Calculated properties

compound  case  method  result
Si(111):H (1 H per top Si) + 0.9 HCl/nm²  recoil ejection of H from the surface, 3.593 eV H recoil perpendicular to and away from the surface, outermost site, 1 H–Si surface bond, cell area 1.15 nm², 0 K, one run  r2SCAN molecular dynamics  kinetic energy of the H along the normal (at 2.18 fs) 2.47 eV; kinetic energy of the H along the normal (at 5.1 fs) 1.07 eV; kinetic energy of the H along the normal (at 9.62 fs) 0.47 eV; kinetic energy of the H along the normal (at 15.06 fs) 0.25 eV
clean Mo(110) surface after addition of 1.2 H/nm²  recoil ejection of H from the surface, 0.84 nm² slab at 0 K, outermost H with 3 bonds to substrate Mo, launched at 3.258 eV along the outward normal, single run  r2SCAN molecular dynamics  kinetic energy of the H along the normal (at 2.21 fs) 2.76 eV; kinetic energy of the H along the normal (at 4.76 fs) 1.78 eV; kinetic energy of the H along the normal (at 7.48 fs) 0.99 eV; kinetic energy of the H along the normal (at 12.16 fs) 0.43 eV; kinetic energy of the H along the normal (at 18.98 fs) 0.21 eV